Simulation summary

Calculations on ZrGaTl2 (I4/mmm) with DFT-PBEsol yield an energy of formation of -0.11 eV/atom.
Calculations on TaWMo₂N₄ (Amm2, No. 38) with DFT-r2SCAN yield an energy of formation of -0.60 eV/atom.
With optB88-vdW, we obtain for AgNi5 (Pmmm) (remark: doubtful: it includes the strain energy of another functional's geometry) an energy of formation of 0.13 eV/atom.
With LAK, we obtain for Zr₂FeRh (P4/mmm, No. 123) (remark: doubtful: it includes the strain energy of another functional's geometry) an energy of formation of -0.36 eV/atom.